Computed values

[DFT-r2SCAN] Mg2Y2Rh4SnSi3 [C2/m], P-1 order with 46% unlike pairs: crystallographic density Dx = 6.628 g cm⁻³, average nearest-neighbor distance = 2.574 angstrom, a-axis length = 13.46 angstrom, cell parameter along the b axis = 8.513 angstrom, c lattice constant = 9.956 angstrom, β (conventional cell) = 132.4 deg
[DFT-r2SCAN] YbPdAs [P-62m], under 6 GPa (remark: doubtful: the pseudopotential, basis or grid may have caused an error): crystallographic density Dx = 10.99 g cm⁻³, first-shell Pd bond distance (max.) = 3.215 angstrom, relative change in volume ΔV/V0 = -5.275 %
[DFT-r2SCAN] WCr10 [C2/m]: crystallographic density Dx = 9.006 g cm⁻³, average nearest-neighbor distance = 2.453 angstrom, a-axis length = 9.054 angstrom, cell parameter along the b axis = 2.874 angstrom, c lattice constant = 10.34 angstrom, β (conventional cell) = 105.2 deg
[DFT-PBEsol] Mn4Co3Al [Immm]: crystallographic density Dx = 8.092 g cm⁻³, average nearest-neighbor distance = 2.378 angstrom, a-axis length = 3.934 angstrom, cell parameter along the b axis = 3.946 angstrom, c lattice constant = 11.20 angstrom, average Co-site bond length (14 nearest neighbors) = 2.579 angstrom
[DFT-r2SCAN] ZrGe5As8 [I-4]: crystallographic density Dx = 5.569 g cm⁻³, average nearest-neighbor distance = 2.471 angstrom, a-axis length = 9.258 angstrom, c lattice constant = 7.332 angstrom, average As-site bond length (3 nearest neighbors) = 2.539 angstrom
[DFT-r2SCAN] Ti8Co3Cu [C222]: crystallographic density Dx = 5.806 g cm⁻³, average nearest-neighbor distance = 2.509 angstrom, a-axis length = 5.039 angstrom, cell parameter along the b axis = 8.707 angstrom, c lattice constant = 8.126 angstrom, average Ti-site bond length (15 nearest neighbors) = 2.945 angstrom
[DFT-HSE06] Ca3BiClBr2 [P4/mmm]: crystallographic density Dx = 3.785 g cm⁻³, average nearest-neighbor distance = 3.048 angstrom, a-axis length = 6.096 angstrom, c lattice constant = 6.192 angstrom, average Bi-site bond length (6 nearest neighbors) = 3.064 angstrom
[DFT-PBEsol] Ru7Ni [Fm-3m]: crystallographic density Dx = 12.18 g cm⁻³, average nearest-neighbor distance = 2.643 angstrom, a-axis length = 7.476 angstrom, average Ru-site bond length (12 nearest neighbors) = 2.643 angstrom
[r²SCAN+rVV10] Se7O6F30 [R-3]: crystallographic density Dx = 3.878 g cm⁻³, average nearest-neighbor distance = 1.722 angstrom, a-axis length = 8.344 angstrom, c lattice constant = 25.97 angstrom, average Se-site bond length (6 nearest neighbors) = 1.736 angstrom
[DFT-r2SCAN] NbCu [P4/mmm]: crystallographic density Dx = 8.793 g cm⁻³, average nearest-neighbor distance = 2.748 angstrom, a-axis length = 2.748 angstrom, c lattice constant = 3.911 angstrom, average Cu-site bond length (12 nearest neighbors) = 2.754 angstrom
[DFT-r2SCAN] Ba2Au4InSi3 [P-4m2]: crystallographic density Dx = 9.335 g cm⁻³, average nearest-neighbor distance = 2.784 angstrom, a-axis length = 4.570 angstrom, c lattice constant = 10.75 angstrom, mean radius of the first coordination shell around the gold site = 2.674 angstrom
[DFT-PBEsol] Ce2IrGe [P21/m]: crystallographic density Dx = 10.03 g cm⁻³, average nearest-neighbor distance = 2.784 angstrom, a-axis length = 5.817 angstrom, cell parameter along the b axis = 4.058 angstrom, c lattice constant = 8.106 angstrom, β (conventional cell) = 109.3 deg
[rVV10] ZrSeTe [Immm], under 4.5 GPa: crystallographic density Dx = 6.222 g cm⁻³, average nearest-neighbor distance = 2.726 angstrom, average Zr-site bond length (4 nearest neighbors) = 2.777 angstrom
[DFT-r2SCAN] Zr5MoSi4 [P4/m]: crystallographic density Dx = 6.160 g cm⁻³, average nearest-neighbor distance = 2.603 angstrom, a-axis length = 6.915 angstrom, c lattice constant = 3.746 angstrom, average Mo-site bond length (4 nearest neighbors) = 2.719 angstrom
[r²SCAN+D3(BJ)] Sn3Pt2Te10 [P-3m1]: crystallographic density Dx = 7.726 g cm⁻³, average nearest-neighbor distance = 2.853 angstrom, a-axis length = 4.101 angstrom, c lattice constant = 29.84 angstrom, average Te-site bond length (3 nearest neighbors) = 2.856 angstrom
[DFT-r2SCAN] WN [P63/mmc]: crystallographic density Dx = 16.21 g cm⁻³, average nearest-neighbor distance = 2.188 angstrom, a-axis length = 2.820 angstrom, c lattice constant = 11.78 angstrom, average W-site bond length (6 nearest neighbors) = 2.195 angstrom [experimental value: WN (phase not stated): density = 15940 kg/m³]
[DFT-r2SCAN] Zr3Si4C7 [R3m]: crystallographic density Dx = 4.335 g cm⁻³, average nearest-neighbor distance = 1.968 angstrom, a-axis length = 3.271 angstrom, c lattice constant = 58.31 angstrom, average Zr-site bond length (4 nearest neighbors) = 2.142 angstrom
[DFT-r2SCAN] ScAl4N5 [Imm2]: crystallographic density Dx = 3.318 g cm⁻³, average nearest-neighbor distance = 1.908 angstrom, a-axis length = 3.151 angstrom, cell parameter along the b axis = 15.96 angstrom, c lattice constant = 4.437 angstrom, average Sc-site bond length (4 nearest neighbors) = 2.077 angstrom
[DFT-r2SCAN] Pd6TlSb [P4/mmm]: crystallographic density Dx = 12.21 g cm⁻³, average nearest-neighbor distance = 2.830 angstrom, a-axis length = 5.724 angstrom, c lattice constant = 4.006 angstrom, average Tl-site bond length (12 nearest neighbors) = 2.868 angstrom
[DFT-r2SCAN] In3AlP4 [Cm]: crystallographic density Dx = 4.233 g cm⁻³, average nearest-neighbor distance = 2.460 angstrom, a-axis length = 15.18 angstrom, cell parameter along the b axis = 4.085 angstrom, c lattice constant = 7.078 angstrom, β (conventional cell) = 117.7 deg
[DFT-PBEsol] CoAl6 [R-3m]: crystallographic density Dx = 3.506 g cm⁻³, average nearest-neighbor distance = 2.647 angstrom, a-axis length = 2.813 angstrom, c lattice constant = 45.79 angstrom, average Al-site bond length (12 nearest neighbors) = 2.793 angstrom
[rev-vdW-DF2] HfW2Se8 [P-3m1]: crystallographic density Dx = 6.247 g cm⁻³, average nearest-neighbor distance = 2.345 angstrom, a-axis length = 7.574 angstrom, c lattice constant = 6.302 angstrom, mean radius of the first coordination shell around the selenium site = 2.328 angstrom
[DFT-r2SCAN] Sc4RhCo2Ag [R-3m]: crystallographic density Dx = 6.367 g cm⁻³, average nearest-neighbor distance = 2.715 angstrom, a-axis length = 4.537 angstrom, c lattice constant = 22.32 angstrom, average Ag-site bond length (8 nearest neighbors) = 2.821 angstrom
[DFT-HSE06] KTlCdZrS4 [I222]: crystallographic density Dx = 4.539 g cm⁻³, average nearest-neighbor distance = 2.668 angstrom, a-axis length = 6.644 angstrom, cell parameter along the b axis = 7.940 angstrom, c lattice constant = 7.980 angstrom, average Zr-site bond length (4 nearest neighbors) = 2.422 angstrom